Calculated properties

| Crystal | System | Functional | Result |
|---|---|---|---|
| clean Ru(0001) surface after addition of 15.9 Cl/nm² | recoil ejection of Cl from the surface, individual trajectory of chlorine recoiling perpendicularly outward from the very top of the slab, initial kinetic energy 3.496 eV, 1 Cl–Ru bond to the surface, 0 K, 0.76 nm² cell | r2SCAN molecular dynamics | perpendicular kinetic energy E_⊥ of Cl at 174.78 fs 0.25 eV |
| initially bare Cu(110), then modified (added Cl: 16.7 per nm²) | recoil ejection of Cl from the surface, kick along the outward normal to the Cl atom, which has 2 Cl-Cu bonds to the surface and lies 2.61 Å below the highest atom, 0.72 nm² cell at 0 K, one trajectory after a recoil of 5.866 eV | r2SCAN molecular dynamics | perpendicular kinetic energy E_⊥ of Cl at 9.37 fs 5.37 eV; perpendicular kinetic energy E_⊥ of Cl at 19.5 fs 4.81 eV; perpendicular kinetic energy E_⊥ of Cl at 29.69 fs 4.56 eV; perpendicular kinetic energy E_⊥ of Cl at 40.27 fs 4.02 eV; perpendicular kinetic energy E_⊥ of Cl at 49.9 fs 3.40 eV; perpendicular kinetic energy E_⊥ of Cl at 62.9 fs 2.67 eV |